We ran HSE06 on the S_As–H_i center in GaAs (lowest-energy configuration for each charge state) (remark: the pair may not be bound) and found that its formation energy relative to the unstrained crystal at -1.5% hydrostatic volume strain, charge +2, Fermi energy at the valence band edge is 86 meV, its formation energy relative to the unstrained crystal at +1.5% hydrostatic volume strain, charge +2, Fermi energy at the valence band edge is -83 meV, its ΔE_f at -2% biaxial strain in the (001) plane, lowest-energy defect orientation, q = +2, E_F = E_VBM is 272 meV, its ΔE_f at +2% biaxial strain in the (001) plane, lowest-energy defect orientation, q = +2, E_F = E_VBM is 126 meV, its formation enthalpy change of the defect in charge state +2 with uniaxial loading along [110] to -1% strain, preferred orientation, Fermi energy at the valence-band edge is 134 meV and its formation enthalpy change of the defect in charge state +2 with uniaxial loading along [110] to +1% strain, preferred orientation, Fermi energy at the valence-band edge is 19 meV.

We ran HSE06 on F on O's site next to Y on Hf's site in HfZrO4 (Pc) (an ordered alloy, in its lowest form at each charge) (remark: not checked against measurements) and found that its formation energy relative to the unstrained crystal at -1.5% hydrostatic volume strain, charge -2, Fermi energy at the valence band edge is 239 meV, its formation energy relative to the unstrained crystal at +1.5% hydrostatic volume strain, charge -2, Fermi energy at the valence band edge is -228 meV, its change in defect formation energy at -2% biaxial strain in the (001) plane for charge state -2, with the Fermi level at the VBM is 184 meV, its change in defect formation energy at +2% biaxial strain in the (001) plane for charge state -2, with the Fermi level at the VBM is -284 meV, its formation energy relative to the unstrained crystal at -1% strain under [100] uniaxial stress, charge -2, Fermi energy at the valence band edge is -14 meV and its formation energy relative to the unstrained crystal at +1% strain under [100] uniaxial stress, charge -2, Fermi energy at the valence band edge is 10 meV.

We ran HSE06 on C on Si's site next to Te on Si's site in diamond cubic Si (Fd-3m) (in its lowest form at each charge) and found that its formation energy relative to the unstrained crystal at -1.5% hydrostatic volume strain, defect charge 0 is -73 meV, its formation energy relative to the unstrained crystal at +1.5% hydrostatic volume strain, defect charge 0 is 66 meV, its ΔE_f at -2% biaxial strain in the (001) plane, lowest-energy defect orientation, q = 0 is -155 meV, its ΔE_f at +2% biaxial strain in the (001) plane, lowest-energy defect orientation, q = 0 is 82 meV, its formation energy at -1% strain under [110] uniaxial stress relative to the unstrained crystal, charge state 0, energetically most favourable orientation is -99 meV and its formation energy at +1% strain under [110] uniaxial stress relative to the unstrained crystal, charge state 0, energetically most favourable orientation is -48 meV.

When the N_O–Ti_Mg center in MgO (lowest-energy configuration for each charge state) is calculated with HSE06 (remark: the supercell may bias an open shell's anisotropy; not checked against measurements), the formation energy relative to the unstrained crystal at -1.5% hydrostatic volume strain, defect charge 0 is 64 meV, the formation energy relative to the unstrained crystal at +1.5% hydrostatic volume strain, defect charge 0 is -60 meV, the ΔE_f at -2% biaxial strain in the (001) plane, lowest-energy defect orientation, q = 0 is 110 meV, the ΔE_f at +2% biaxial strain in the (001) plane, lowest-energy defect orientation, q = 0 is -137 meV, the formation energy at -1% strain under [110] uniaxial stress relative to the unstrained crystal, charge state 0, energetically most favourable orientation is 23 meV and the formation energy at +1% strain under [110] uniaxial stress relative to the unstrained crystal, charge state 0, energetically most favourable orientation is -36 meV.

We ran HSE06 on Be on B's site next to a vacancy of B in BN (F-43m) (in its lowest form at each charge) (remark: the spin is unsure; not checked against measurements) and found that its formation energy relative to the unstrained crystal at -1.5% hydrostatic volume strain, defect charge 0 is 176 meV, its formation energy relative to the unstrained crystal at +1.5% hydrostatic volume strain, defect charge 0 is -189 meV, its ΔE_f at -2% biaxial strain in the (001) plane, lowest-energy defect orientation, q = 0 is 221 meV, its ΔE_f at +2% biaxial strain in the (001) plane, lowest-energy defect orientation, q = 0 is -485 meV, its formation energy at -1% strain under [110] uniaxial stress relative to the unstrained crystal, charge state 0, energetically most favourable orientation is 26 meV and its formation energy at +1% strain under [110] uniaxial stress relative to the unstrained crystal, charge state 0, energetically most favourable orientation is -127 meV.

When the Al_La–Ge_La center in A-type La2O3 (lowest-energy configuration for each charge state) is calculated with HSE06 (remark: depends on the cell's size; not checked against measurements), the formation energy relative to the unstrained crystal at -1.5% hydrostatic volume strain, charge -3, Fermi energy at the valence band edge is 103 meV, the formation energy relative to the unstrained crystal at +1.5% hydrostatic volume strain, charge -3, Fermi energy at the valence band edge is -139 meV, the change in defect formation energy at -2% biaxial strain in the (001) plane for charge state -3, with the Fermi level at the VBM is -45 meV, the change in defect formation energy at +2% biaxial strain in the (001) plane for charge state -3, with the Fermi level at the VBM is -583 meV, the formation enthalpy change of the defect in charge state -3 with uniaxial loading along [100] to -1% strain, preferred orientation, Fermi energy at the valence-band edge is -148 meV and the formation enthalpy change of the defect in charge state -3 with uniaxial loading along [100] to +1% strain, preferred orientation, Fermi energy at the valence-band edge is -154 meV.

We ran HSE06 on Ge on Al's site next to Mg on Al's site in α-Al2O3 (R-3c) (in its lowest form at each charge) (remark: the pair may not be bound; not checked against measurements) and found that its formation energy relative to the unstrained crystal at -1.5% hydrostatic volume strain, charge -2, Fermi energy at the valence band edge is 421 meV, its formation energy relative to the unstrained crystal at +1.5% hydrostatic volume strain, charge -2, Fermi energy at the valence band edge is -418 meV, its change in defect formation energy at -2% biaxial strain in the (001) plane for charge state -2, with the Fermi level at the VBM is 950 meV, its change in defect formation energy at +2% biaxial strain in the (001) plane for charge state -2, with the Fermi level at the VBM is -1384 meV, its formation enthalpy change of the defect in charge state -2 with uniaxial loading along [100] to -1% strain, preferred orientation, Fermi energy at the valence-band edge is 144 meV and its formation enthalpy change of the defect in charge state -2 with uniaxial loading along [100] to +1% strain, preferred orientation, Fermi energy at the valence-band edge is -274 meV.

When the Cl_O–La_Zr center in monoclinic ZrO2 (P21/c) (lowest-energy configuration for each charge state) is calculated with HSE06 (remark: the supercell may bias an open shell's anisotropy; unreliable, as a carrier is only weakly bound; not checked against measurements), the formation energy relative to the unstrained crystal at -1.5% hydrostatic volume strain, charge -1, Fermi energy at the valence band edge is 330 meV, the formation energy relative to the unstrained crystal at +1.5% hydrostatic volume strain, charge -1, Fermi energy at the valence band edge is -354 meV, the change in defect formation energy at -2% biaxial strain in the (001) plane for charge state -1, with the Fermi level at the VBM is 1092 meV, the change in defect formation energy at +2% biaxial strain in the (001) plane for charge state -1, with the Fermi level at the VBM is -943 meV, the formation energy relative to the unstrained crystal at -1% strain under [100] uniaxial stress, charge -1, Fermi energy at the valence band edge is 110 meV and the formation energy relative to the unstrained crystal at +1% strain under [100] uniaxial stress, charge -1, Fermi energy at the valence band edge is -123 meV.